First-principles data

Within r2SCAN, WTeS (P63mc) (elements: metals) is found to have an energy of the cheapest swap of two unlike atoms of 6.94 eV.
Ba5Ge2Te2 (Cmce) (elements: metals) was studied in r2SCAN, where its energy of the cheapest swap of two unlike atoms equals 1.30 eV.
Within r2SCAN, ThNi7 (P-3m1) (elements: metals) is found to have an energy of the cheapest swap of two unlike atoms of 0.00 eV.
hexagonal Co₂HfGe (No. 194) was studied in r2SCAN, where its energy of the cheapest swap of two unlike atoms equals 1.26 eV.